r2SCAN+rVV10 run on clean Ru(0001), band of the rock of CH3 bonded to Si (mixed with the rock of CH3 bonded to Ru and Si; one mode per cell) at the reacting site after the step SiHMe3 → SiMe3* + H*, 1.0 nm² surface cell (remark: not checked against measurements; the product may have lower forms) finished: infrared intensity (per cell, field normal to the surface) = 0.5 km/mol
PBEsol run on otherwise hydrogen-saturated 2×1 silicon (001) surface, band of the symmetric Si-B stretch of BH2 bonded to two Si (one mode per cell) at the reacting site after the step B2H6(g) → BH3* + BH3(g) (at the two atoms of one dimer (bare Si and bare Si)), 2.4 nm² surface cell (remark: not checked against measurements; the product may have lower forms) finished: infrared intensity (per cell, field normal to the surface) = 0.9 km/mol
PBEsol run on low-cristobalite SiO2(101) (single-silanol coverage: 4.9 nm⁻²), band of the O-H stretch of weakly hydrogen-bonded OH bonded to Si (one mode per cell) at the reacting site before the step O-SiMe3* + SiH2(NEt2)2 → O-SiH2(NEt2)* + SiMe3(NEt2) (earlier: SiMe3(NMe2) binds at O-H and loses NMe2 as HNMe2), 1.6 nm² surface cell (remark: not checked against measurements) finished: infrared intensity (per cell, field normal to the surface) = 16 km/mol
r2SCAN+rVV10 run on clean Mo(110), band of the Si-H stretch of SiH bonded to three Mo (one mode per cell) at the reacting site after the step SiH3(NiPr2) → SiH3* + NiPr2*, 1.1 nm² surface cell (remark: not checked against measurements; the product may have lower forms) finished: infrared intensity (per cell, field normal to the surface) = 31 km/mol
PBEsol run on amorphous InGaZnO4 surface model (OH coverage = 6.9 nm⁻²), band of the skeletal bend at SiH2 bonded to N and O (mixed with the skeletal bend at C bonded to three C and N; rock of CH3 bonded to C; one mode per cell) at the reacting site before the step O-H* + O-SiH2(NHtBu)* → (O)2SiH2* + tBuNH2 (earlier: SiH2(NHtBu)2 binds at O-H and loses NHtBu as tBuNH2), 1.2 nm² surface cell (remark: not checked against measurements; one small patch, and a learned potential made the glass) finished: infrared intensity (per cell, field normal to the surface) = 0.8 km/mol
r2SCAN+rVV10 run on β-Si3N4(0001) (NH2: 6.0 nm⁻², NH: 6.0 nm⁻²), band of the C-O stretch of CO bonded to Ru (the lower in wavenumber of 2 such; one mode per cell) at the reacting site after the step Ru(dmbd)(CO)3 → Ru(dmbd)(CO)2* + CO (dmbd = 2,3-dimethylbutadiene), 1.5 nm² surface cell (remark: not checked against measurements; the product may have lower forms) finished: infrared intensity (per cell, field normal to the surface) = 0.1 km/mol
r2SCAN+rVV10 run on (10-10) surface of AlN with one NH2 group bonded to each outermost aluminum and one hydrogen atom to each outermost nitrogen, band of the symmetric Si-C stretch of CH3 bonded to Si (the higher in wavenumber of 2 such; one mode per cell) at the reacting site after the step N-H* + SiMe3(NMe2) → N-SiMe3* + HNMe2, 0.9 nm² surface cell (remark: not checked against measurements; the product may have lower forms; less sure, as it couples to atoms that were held) finished: infrared intensity (per cell, field normal to the surface) = 0.3 km/mol
r2SCAN+rVV10 run on hydroxylated α-Al2O3(0001) surface with 15.3 bridging OH groups per nm², band of the O-H stretch of OH bonded to two Al (3 modes per cell) at the reacting site after the step O-H* + HfI4 → O-HfI3* + HI, 1.4 nm² surface cell (remark: not checked against measurements; the product may have lower forms) finished: infrared intensity (per cell, field normal to the surface) = 100 km/mol
rev-vdW-DF2 run on hydroxylated monoclinic HfO2(001) (bridging OH density 7.6 nm⁻²), band of the bend of OH bonded to two Hf (the highest in wavenumber of 4 such; 2 modes per cell) at the reacting site after the step O-H* + O-HfCl3* → (O)2HfCl2* + HCl (earlier: HfCl4 binds at O-H and loses Cl as HCl; one surface proton had also moved), 1.1 nm² surface cell (remark: not checked against measurements; the product may have lower forms) finished: infrared intensity (per cell, field normal to the surface) = 0.3 km/mol